Calculated properties

compound  symmetry  case  functional  closest N-Nb contact [Å]  distance from N to the nearest ideal C lattice site (vacant) [Å]  distance from N to the nearest Nb vacancy [Å]
niobium carbide  Fm-3m, No. 225  bound N–vacancy pair, with the vacancy on the Nb site,, 5-fold Nb-coordinated N, matrix C moved away from the lattice positions  DFT (r2SCAN)  2.19  0.13  2.4